Relaxed structures from a DFT study of the aqueous cleavage of the Zr-N bond of Zr(OH)3-NHZr(OH)3 (a cluster model of the oxidised surface of a nitride of Zr) by OH⁻; 3 further explicit waters, hydrolysis

They can include metastable forms and fragments. Learned potentials proposed many of the starting structures.

The products' complex (14 H, 1 N, 10 O and 2 Zr atoms, charge -1, singlet), relaxed in B3LYP-D4 in a continuum of water:
27
pbc="F F F"
O -1.623 -3.078 -1.414
Zr -1.389 -1.347 -0.371
O -1.194 0.412 1.124
O 0.535 -1.763 0.275
N -1.893 -2.521 1.705
Zr 2.218 1.804 -0.653
O 3.463 2.24 -2.217
O 0.925 1.833 1.026
O 0.519 2.316 -1.721
O 3.489 2.959 0.499
O -3.38 -0.898 -0.232
O 2.548 -0.164 -0.63
O -0.87 -0.104 -1.857
H -2.478 -3.412 -1.718
H -0.344 0.991 1.1
H 0.634 2.611 -2.636
H -1.249 -3.293 1.896
H 4.024 3.003 -2.407
H 1.203 2.102 1.912
H -1.84 -1.895 2.513
H 3.247 3.124 1.421
H -1.946 1.022 1.129
H -3.986 -0.953 0.517
H -2.835 -2.92 1.71
H 1.838 -0.774 -0.297
H -0.411 0.767 -1.828
H 0.796 -2.066 1.154

The reactants' complex (14 H, 1 N, 10 O and 2 Zr atoms, charge -1, singlet), relaxed in B3LYP-D4 in a continuum of water:
27
pbc="F F F"
O 3.648 0.27 -0.317
Zr 1.775 0.428 -1.069
O -0.388 0.439 -1.932
O 1.134 1.934 0.298
N 0.687 -0.885 0.468
Zr -1.358 -0.777 1.533
O -0.322 -0.153 3.174
O -1.454 -2.722 2.088
O -1.266 1.499 0.999
O -3.282 -0.29 2.061
O 2.085 1.864 -2.499
O -1.926 -1.009 -0.507
O 2.021 -1.226 -2.268
H 4.285 -0.43 -0.509
H -0.464 0.214 -2.87
H 1.318 2.851 0.048
H 0.68 -1.81 0.024
H 0.377 0.505 3.278
H -1.889 -3.44 1.609
H 1.365 -0.977 1.233
H -3.754 0.525 1.843
H -1.834 1.739 0.251
H 1.449 2.511 -2.831
H -2.87 -0.896 -0.691
H -1.055 -0.154 -1.423
H 1.346 -1.762 -2.704
H -0.31 1.751 0.714
